crystal & system & theory & mean internal parameter u \\
\hline
wurtzite-structure Al$_{0.75}$Sc$_{0.25}$N with 6.25% cation-site occupancy by hafnium and 2.08% charge-compensating metal-site vacancies & (0001) epitaxial film, 0% biaxial strain, alloy modeled by one Al$_{32}$Sc$_{12}$Hf$_{3}$N$_{48}$ SQS & r2SCAN+rVV10 & 0.4039 \\